Crystal	System	Theory	Remark	Thermochemical threshold energy at 0 K [eV]
gas-phase ion-pair formation e⁻ + Ti(OiPr) → Ti⁺ + OiPr⁻ + e⁻	-	CCSD(T)//ωB97X-D3(BJ)	not checked against measurements; a ground state's spin is unsure	9.26
the gas-phase dissociative ionization e⁻ + MoOCl(OiPr) → MoOCl + OiPr⁺ (rearranged) + 2 e⁻	-	PBE0-D3(BJ)//ωB97X-D3(BJ)	not checked against measurements	9.74
the gas-phase dissociative ionization e⁻ + CH2Cl → CH2⁺ + Cl + 2 e⁻	-	r2SCAN-D4//ωB97X-D3(BJ)	not checked against measurements	14.64
gas-phase ion-pair formation e⁻ + Se(iPr) → Se⁻ + iPr⁺ + e⁻	-	r2SCAN-D4//ωB97X-D3(BJ)	not checked against measurements	7.81
the gas-phase dissociative electron attachment e⁻ + MgH(NHMe) → MgH⁻ + NHMe	-	B2GP-PLYP-D3(BJ)//ωB97X-D3(BJ)	not checked against measurements	2.49
the gas-phase dissociative electron attachment e⁻ + Si(NCO) → Si + NCO⁻	-	PBE0-D3(BJ)//ωB97X-D3(BJ)	not checked against measurements	1.29
the gas-phase ion-pair formation e⁻ + Cd(OH) → Cd⁺ + OH⁻ + e⁻	-	CCSD(T)//ωB97X-D3(BJ)	not checked against measurements	8.49
gas-phase ion-pair formation e⁻ + NbCl4(SMe) → NbCl4⁺ + SMe⁻ + e⁻	-	r2SCAN-D4//ωB97X-D3(BJ)	not checked against measurements	8.10
gas-phase dissociative ionization e⁻ + HfCpH2 → HfH2⁺ + Cp + 2 e⁻	-	B2GP-PLYP-D3(BJ)//ωB97X-D3(BJ)	not checked against measurements	11.93
the gas-phase ion-pair formation e⁻ + WSF4 → WF4⁺ + S⁻ + e⁻	-	ωB97M-V//ωB97X-D3(BJ)	not checked against measurements; unsure, as CCSD(T) disagrees	11.56
gas-phase ion-pair formation e⁻ + AlMe2Br → AlMeBr⁺ + CH3⁻ + e⁻	-	B2GP-PLYP-D3(BJ)//ωB97X-D3(BJ)	not checked against measurements	10.29
gas-phase dissociative electron attachment e⁻ + Sn(OH)(dmamp) → Sn(dmamp)⁻ (rearranged) + OH	dmamp: 1-dimethylamino-2-methyl-2-propoxo	PBE0-D3(BJ)//ωB97X-D3(BJ)	not checked against measurements	3.53
reaction CF3CH2OH(g) + e⁻ → CF3CHOH⁺(g) + H(g) + 2e⁻	parent molecule: 2,2,2-trifluoroethanol	CCSD(T)//ωB97X-D3(BJ)	-	12.29
gas-phase dissociative electron attachment e⁻ + WCl5(OMe2) → WCl5⁻ + Me2O	-	B2GP-PLYP-D3(BJ)//ωB97X-D3(BJ)	not checked against measurements	-2.37
gas-phase dissociative ionization e⁻ + TiMe3 → TiMe2 + CH3⁺ + 2 e⁻	-	B2GP-PLYP-D3(BJ)//ωB97X-D3(BJ)	not checked against measurements	12.47
gas-phase ion-pair formation e⁻ + ZnMe(StBu) → ZnMe⁺ + StBu⁻ + e⁻	-	ωB97M-V//ωB97X-D3(BJ)	not checked against measurements	8.71